crystal	case	method	remark	result
hydrolytic scission of the Si–N linkage of Si(NHSiH3)3-NH2, a molecular model of silicon nitride, facilitated by F⁻ in aqueous medium	3 additional explicit H₂O, etchant at 1 mol L⁻¹, associative reaction path	r²SCAN-D4/SMD//B3LYP-D4	this method missed its lab check; ωB97M-V's Si-N barriers are far below those from measured etch rates	Gibbs energy barrier at 25 °C (largest rise from the reactants or any minimum reached first) 91.0 kJ/mol; log10 of the Eyring rate per bond in s⁻¹ (25 °C, 1 mol/L of etchant) -3.2
glassy InGaZnO4	O atom (bonded to 1 In, 1 Ga and 2 Zn; 3.07 Å from the defect) at interstitial H (charge +1; as a hydroxyl; nearest metals Ga at 2.4 Å, Zn at 2.4 Å, Zn at 2.5 Å, Zn at 2.8 Å and Ga at 2.9 Å)	r2SCAN	not checked against measurements; a learned potential made the glass; without the cell's charged background, about 0.2 eV higher per unit of positive charge; with the core hole its sign may differ	initial-state O 1s binding-energy shift (relative to its element's mean in the defect-free film) -0.23 eV; initial-state O 1s binding-energy shift (relative to the same atom without the defect) -0.23 eV